Calculated properties

When the reaction 1/2 Cl2(g) → Cl(surface) on clean RuAl(110) surface after uptake of 16.0 Cl atoms/nm² (1.00 nm² supercell) is calculated with RPBE//r²SCAN+rVV10 (remark: r2SCAN+rVV10 missed its lab check; a rebuilt layer, which a real surface needn't reach; r2SCAN+rVV10's magnetism here may be an artefact), the average reaction energy from 12.0 per nm² to this coverage is -1.29 eV.